Q: What does ωB97M(2)//PBE0-D3(BJ) give for gaseous TiI2?
A: The spin-state splitting E_BS-singlet − E_triplet is 39.2 kJ mol⁻¹.

Q: What does PBE0-D3(BJ) give for gaseous NiI2?
A: The spin-state splitting E_BS-singlet − E_triplet is 52.5 kJ mol⁻¹.

Q: What does ωB97M-V//PBE0-D3(BJ) give for gaseous CoI (remark: spin-orbit coupling is treated only roughly)?
A: The spin-state splitting E_BS-singlet − E_triplet is 75.6 kJ mol⁻¹.

Task: estimate the r2SCAN-D4//PBE0-D3(BJ) result for gaseous MoOI2.
Answer: energy of the broken-symmetry singlet relative to the triplet 16.5 kJ/mol

Task: estimate the ωB97M(2)//PBE0-D3(BJ) result for gaseous [W(OH)5]2 (remark: a ground state's spin is unsure).
Answer: spin-state splitting E_BS-singlet − E_triplet -0.1 kJ mol⁻¹

Q: What does r2SCAN-D4//PBE0-D3(BJ) give for gaseous Ru(dmae)2 (dmae: 2-dimethylaminoethoxo) (remark: a ground state's spin is unsure)?
A: The spin-state splitting E_BS-singlet − E_triplet is 3.0 kJ mol⁻¹.

Task: estimate the ωB97M-V//PBE0-D3(BJ) result for gaseous Ni(C5Me5)2.
Answer: spin-state splitting E_BS-singlet − E_triplet 40.8 kJ mol⁻¹

Task: estimate the r2SCAN-D4//PBE0-D3(BJ) result for gaseous PtI2 (remark: spin-orbit coupling is treated only roughly).
Answer: spin-state splitting E_BS-singlet − E_triplet 18.3 kJ mol⁻¹